Task: estimate the BEEF-vdW on rescaled rev-vdW-DF2 geometries result for H diffusion into the Si-terminated ZrSi<sub>2</sub>(021) surface (axes c < a < b, 1.6 H atoms/nm², from the most stable surface site to the most stable site within 2.58 Å below the surface) (remark: not checked against measurements).
Answer: overall barrier (without zero-point energy) 0.95 eV

Q: What does BEEF-vdW on rescaled rev-vdW-DF2 geometries give for O in-diffusion at Al/Ir-terminated IrAl(110) (5.9 at./nm² of adsorbed O (3 per simulation cell), surface-to-subsurface migration of the weakest-bound atom between its most stable sites, final depth up to 2.15 Å, others as surface spectators) (remark: not checked against measurements; the saddle leads to a state with another adatom moved)?
A: The overall barrier (without zero-point energy) is 2.68 eV.

Q: What does r²SCAN+rVV10 give for the ligand transfer F* + HCl → Cl* + HF, which hands Cl to a top Hf atom (originally bonded to 6 F) on HfF4(-111) (1.78 nm² cell) (remark: this method missed its lab check on barriers; a more strongly bound state lies off this path; the barrier may be largely the molecule's release from another site)?
A: The overall barrier (largest rise from any state to a later one, desorption included) is 0.74 eV.

Q: What does RPBE//r²SCAN+rVV10 give for the reaction O-H* + (O)2MoF4* → (O)3MoF3* + HF (later ligand exchange; following O-H* + MoF6 → O-MoF5* + HF and then O-H* + O-MoF5* → (O)2MoF4* + HF; the grafted Mo is bonded to two O and one OH of the surface) on hydroxyl-terminated α-Al<sub>2</sub>O<sub>3</sub>(0001), 15.3 bridging OH per nm² (1.37 nm² surface cell) (remark: r2SCAN+rVV10 missed its lab check on barriers; the path ends above the lowest product, and the step's own rise may be far lower)?
A: The overall barrier (largest rise from any state to a later one, desorption included) is 0.61 eV.

Q: What does RPBE on rescaled rev-vdW-DF2 geometries give for inward diffusion of N at the Co/Si-terminated CoSi(100) surface (1.3 N atoms/nm², from its most stable site up to 2.15 Å deep to that 2.15 to 4.3 Å deep) (remark: not checked against measurements; a lower route may have been missed)?
A: The overall barrier (without zero-point energy) is 1.64 eV.

Q: What does rev-vdW-DF2 give for oxygen out-diffusion at the Si-terminated C49-TiSi<sub>2</sub>(021) surface (axes a < c < b, the most weakly bound atom of an adsorbed layer of 4.9 O atoms/nm² (4 per cell), with the others left on the surface, from its most stable site up to 2.37 Å deep to that on the surface) (remark: not checked against measurements; the real surface would probably be partly covered by its own adatoms)?
A: The overall barrier (without zero-point energy) is 0.23 eV, the zero-point correction to the barrier is -0.02 eV and the rate prefactor (300 °C) is 7.3e+12 s⁻¹.

Task: estimate the RPBE on rescaled rev-vdW-DF2 geometries result for F in-diffusion at Co/Si-terminated CoSi<sub>2</sub>(110) (adsorbed fluorine at 4.9 atoms per nm² (4 per cell), only the most loosely bound atom below the surface, moving from its most favorable site at most 2.15 Å deep to the most favorable one between 2.15 and 4.3 Å deep) (remark: not checked against measurements; metastable, as a structure with a displaced host atom lies over 1 eV lower).
Answer: overall barrier (without zero-point energy) 0.48 eV

Task: estimate the rev-vdW-DF2 result for inward diffusion of P at the Al-terminated RuAl(100) surface (1.4 P atoms/nm², from its most stable site on the surface to that 2.15 to 4.3 Å deep) (remark: not checked against measurements; the saddle leads to a state with a displaced host atom).
Answer: overall barrier (without zero-point energy) 4.12 eV and zero-point correction to the barrier 0.02 eV

Q: What does RPBE//r²SCAN+rVV10 give for the etch step *ReCl2 + *Cl → ReCl3(g) (the Re is an adatom, and takes Cl from the terrace) on Re(0001) with 3.8 Cl per nm² on its terrace (1.05 nm² cell) (remark: not checked against measurements; a lower path may exist; the open-shell product is less sure; the products lie above the transition state; the saddle covers only part of the step; the saddle may be that of another motion)?
A: The overall barrier (largest rise from any state to a later one, desorption included) is 4.14 eV.

Q: What does BEEF-vdW on rescaled rev-vdW-DF2 geometries give for inward diffusion of H at the Si/Ti-terminated Ti5Si3(0001) surface (2.1 H atoms/nm², from its most stable site on the surface to that up to 2.15 Å deep) (remark: not checked against measurements)?
A: The overall barrier (without zero-point energy) is 0.85 eV.

Task: estimate the RPBE on rescaled rev-vdW-DF2 geometries result for outward hopping of atomic H at the Mo(100) facet (10.1 hydrogen adatoms per square nanometer (8 per cell), all left on the surface but the most weakly bound, which reaches its best buried site no deeper than 2.15 Å from its best site 2.15 to 4.3 Å down) (remark: not checked against measurements).
Answer: overall barrier (without zero-point energy) 0.21 eV

Q: What does ωB97M-V//r²SCAN+rVV10 give for the reaction O-H* + BCl3 → O-BCl2* + HCl (first ligand exchange) on hydroxylated wurtzite ZnO(10-10) with 3.0 terminal OH, 3.0 bridging OH and 3.0 H<sub>2</sub>O per nm² (1.34 nm² surface cell) (remark: r2SCAN+rVV10 missed its lab check on barriers; other bonds change too; the path ends above the lowest product, and the step's own rise may be far lower; the products lie above the transition state; the saddle covers only part of the step)?
A: The overall barrier (largest rise from any state to a later one, desorption included) is 1.13 eV.